Calculated properties

formula & space group & case & method & remark & result \\
\hline
AlN & P6$_{3}$mc, #186 & substitutional Tl on the Al site at the (11$\bar{2}$0) prismatic stacking fault, R = 1/2[1$\bar{1}$01], q = 0 & DFT-r2SCAN & - & Bader charge of Tl at the site nearest the fault plane 1.13 e; d$_{NN}$(Tl), site closest to fault plane 2.101 angstrom; Bader charge of Tl far from the fault 1.14 e; Tl nearest-neighbour distance far from the fault plane 2.159 angstrom; defect relaxation volume away from the fault, in the bulk-like region 11.4 Å^3 \\
an extra Tl atom in amorphous InGaZnO4 & - & charge +1, mean over cells & DFT-r2SCAN & a learned potential made the glass; charge or spin leaves the guest in some cells & Bader charge of Tl at the highest-energy point of the migration path 1.07 e; N↑ − N↓ at the saddle point of migration 0 Bohr magnetons; distance from Tl to its nearest atom at the transition state of migration 2.21 angstrom; transition-state strain energy of the glass matrix for migration 3.72 eV \\
interstitial Tl in a-SiN:H with 20 at.% H & - & charge state +1, averaged over cells & DFT-r2SCAN & the glass is a bond-switching model; the guest binds to a flaw of the glass in some cells & Bader charge of Tl in the initial-state minimum before the hop 0.71 e; initial-state total magnetic moment for migration 0 Bohr magnetons; distance between Tl and the closest neighboring atom in the initial configuration for migration 2.58 angstrom; E$_{strain}$(IS) of the amorphous host, migration 0.51 eV \\
Tl_i in amorphous SiO$_{2}$ & - & total cell charge +1, mean over cells of the lowest-energy site & DFT-r2SCAN & a learned potential made the glass & Q$_{B}$(Tl) 0.89 e; spin moment of the whole cell (N↑ − N↓) 0 Bohr magnetons \\
BAs & F-43m & Tl on B's site at the coherent twin boundary on (111), a rotation twin, charge 0 & r2SCAN (VASP) & - & Bader charge of Tl at the site nearest the fault plane 0.2 e; distance from Tl on the site closest to the fault plane to its nearest As neighbor 2.447 angstrom; distance of the Tl atom from its nominal position when occupying the site nearest the fault plane 0.03 angstrom; Bader charge of Tl far from the fault 0.2 e; shortest Tl–As bond length far from the fault 2.443 angstrom; Tl off-site displacement (far from the fault plane) 0.01 angstrom \\
an extra Tl atom in amorphous Si3N4 & - & charge +1, mean over cells & DFT-r2SCAN & a learned potential made the glass & Bader charge of Tl at the highest-energy point of the migration path 0.70 e; N↑ − N↓ at the saddle point of migration 0 Bohr magnetons; distance from Tl to its nearest atom at the transition state of migration 2.24 angstrom; transition-state strain energy of the glass matrix for migration 5.51 eV \\
Si & Fd$\bar{3}$m, #227 & Tl replacing Si at the coherent twin interface with (111) twin plane, net charge -1 e & r2SCAN (VASP) & - & Bader charge of Tl at the site nearest the fault plane -0.3 e; distance from Tl on the site closest to the fault plane to its nearest Si neighbor 2.529 angstrom; distance of the Tl atom from its nominal position when occupying the site nearest the fault plane 0.01 angstrom; Bader charge of Tl far from the fault -0.3 e; shortest Tl–Si bond length far from the fault 2.525 angstrom; Tl off-site displacement (far from the fault plane) 0.00 angstrom \\